[r2SCAN meta-GGA] tetragonal CdGa2SiN4 (I-42m): formation energy = -0.64 eV per atom
[r2SCAN meta-GGA] monoclinic Nb5In (C2/m): volume = 18.6 Å³ per atom
[r2SCANh] monoclinic Ga3AlNb12O36 (Cm): magnetic moment = 0.00 μB per atom
[RPBE] (10-1)-oriented monoclinic Zr2NiP surface (P21/m): adsorption energy of O by RPBE = -1.57 eV, adsorption energy of N by RPBE = -1.26 eV, adsorption energy of N less that of O by RPBE = 0.312 eV
[an optimally tuned hybrid (PBE-based, with a spin-orbit correction)] orthorhombic Sr2Si: calculated excess of the least direct gap over the band gap, by the optimally tuned hybrid = 0.00 eV
[r2SCAN meta-GGA] cubic GdPd3 (Pm-3m): shear modulus = 57 GPa, Young's modulus = 150 GPa
[r2SCAN+rVV10] orthorhombic Sc6CoCu5 (Immm): elongation of the equilibrium shape = 1, flatness of the equilibrium shape = 1.017, mean surface energy of the equilibrium shape = 1.65 J/m², formation energy of a 5 nm particle = -0.044 eV per atom, sphericity of the equilibrium shape = 0.95
[r2SCAN meta-GGA] monoclinic Sc6Zr2O (C2/m): surface energy of the lowest termination of the easiest face = 1.20 J/m², work function of the lowest termination of the easiest face = 3.44 eV
[r2SCAN meta-GGA] monoclinic CuAs2 (C2/c): magnetic moment = 0.00 μB per atom
[r2SCAN+U with 3 eV on Cr] tetragonal CrTiTaO6 (P42nm), u: Cr 3: overpotential of oxygen evolution = 0.54 V, free energy of the step from OH to O = 1.77 eV, free energy of adsorbed OH = 1.17 eV
[r2SCAN meta-GGA] tetragonal Ca3YPd4 (P4/mmm): magnetic moment = 0.00 μB per atom
[r2SCAN+U] α-NaMnO2 (C2/m): bulk modulus = 105 GPa
[r2SCAN+rVV10] orthorhombic SnSe2 (Fdd2): formation energy = -0.36 eV per atom; vs experiment: SnSe2 (P-3m1): formation enthalpy = -125 kJ/mol (298 K)
[PET-MAD, on structures that it relaxed and DFT didn't] (110)-oriented chalcopyrite CuGaTe2 surface (I-42d) (remark: on (110), with the saddle 0.30 eV below the gas): barrier to splitting gaseous H2S by a learned potential, which relaxed the structures = 0.00 eV
[r2SCAN meta-GGA] orthorhombic InB3O6 (Ibam), neutral vacancy on the oxygen sublattice: change of the net moment by a vacancy = 0.00 μB
[r2SCAN meta-GGA] tetragonal NdScSi (I4/mmm) (remark: 4f moments left out): largest atomic moment = 0.25 μB, magnetisation = 0.16 T, size of the spin polarisation at Fermi level = 44 %, lead of parallel spins over the best other order = 13 meV per magnetic atom
[the study of adsorption in HSE06+D4 (starting from r2SCAN's structures)] Ta3Ge (P42/n), (110) surface: adsorption energy of H by HSE06+D4 = -1.09 eV, adsorption energy of N by HSE06+D4 = -1.98 eV, adsorption energy of H less that of N by HSE06+D4 = 0.90 eV
[r2SCAN meta-GGA] AgCuHgSnTe4 (I-4): density = 6.48 g/cm³, energy above competing phases = -2 meV/atom, cohesive energy = 2.63 eV/atom
[the study of adsorption in HSE06+D4 (starting from r2SCAN's structures)] (131)-oriented orthorhombic Ni2As surface (Cmc21): adsorption energy of CH3 by HSE06+D4 = 0.04 eV
[r2SCAN meta-GGA] GdPt2In5Sn2 (I-4m2): magnetic moment = 0.00 μB per atom
[r2SCAN meta-GGA] β-BaB2O4, interstitial oxygen: binding energy of one added O atom = -0.97 eV, volume that one added O atom takes up = 5.9 Å³, change of the cell's net moment with one O atom added = 0.00 μB
[r2SCAN meta-GGA] trigonal MgTi2Ir3 (P-3m1) (remark: the magnetic order is undecided): largest atomic moment = 0.23 μB, magnetisation = 0.09 T, size of the spin polarisation at Fermi level = 17 %, lead of parallel spins over the best other order = 0.0 meV per magnetic atom
[r2SCAN meta-GGA] tetragonal Mn5SiB2 (I4/mcm): bulk modulus = 164 GPa
[r2SCAN+rVV10] monoclinic BaBi2F8 (C2/m): formation energy = -3.12 eV per atom
[r2SCAN+rVV10] SrPbO2 (Pmmn): depth of the self-trapped hole's level = 0.93 eV, hole self-trapping energy = 0.292 eV
[HSE06 hybrid DFT] tetragonal In2MoO6 (P42/mnm): magnetic moment = 0.00 μB per atom
[HSE06 hybrid DFT] orthorhombic YInSe3 (Pnma): magnetic moment = 0.00 μB per atom
[r2SCAN meta-GGA] Gd2ZrO5 (Cmcm), interstitial Na: volume that one added Na atom takes up = 4.4 Å³, change of the cell's net moment with one Na atom added = 0.00 μB
[r2SCAN+rVV10] PbTi2O6 (Pbcn), (010) surface: surface energy = 1.30 J/m²
[HSE06 hybrid DFT] Ag2TiO3 (C2/c): calculated least direct gap = 2.70 eV, calculated band gap with spin-orbit coupling = 2.62 eV
[r2SCAN meta-GGA] cubic Ru2TiSi (Fm-3m): calculated least direct gap = 0.70 eV
[r2SCAN meta-GGA] orthorhombic La3Zn2Ga9 (Immm): bulk modulus = 73 GPa